Calculated properties

Ba2BN2Cl (space group I4132) / DFT (r2SCAN) / effective mass of electrons 0.62 m₀
Rb3Sc2PuS6 (space group C2/m, monoclinic) / r2SCAN+rVV10 / effective mass of electrons 8.20 m₀
AlSiO3(OH) (space group P21/c, monoclinic) / DFT (r2SCAN) / effective mass of electrons 0.43 m₀
K3Sc3ZrS8 (space group R-3m, rhombohedral) / DFT (r2SCAN) / effective mass of electrons 0.90 m₀
FeMo6Se8 (space group P1, triclinic) / DFT (r2SCAN) / effective mass of electrons 3.00 m₀
Tl2NdTbSe4 (space group P2/m, monoclinic) / r2SCAN+rVV10 / effective mass of electrons 0.77 m₀
LaYSe3 (space group Pmmn, orthorhombic) / r2SCAN+rVV10 / effective mass of electrons 0.42 m₀
AsI3 (space group P-31m, trigonal) / r2SCAN+rVV10 / effective mass of electrons 0.77 m₀
C2H4F2O6Pb2S2 (space group C2/c, monoclinic) / r2SCAN+rVV10 / effective mass of electrons 2.20 m₀
CuCmOTe (space group P4/nmm, tetragonal) / DFT (r2SCAN) / effective mass of electrons 1.50 m₀
Na2Ag2HfSe4 (space group C2/m, monoclinic) / DFT (r2SCAN) / effective mass of electrons 0.53 m₀
BiCuO2 (space group C2/m, monoclinic) / DFT (r2SCAN) / effective mass of electrons 0.40 m₀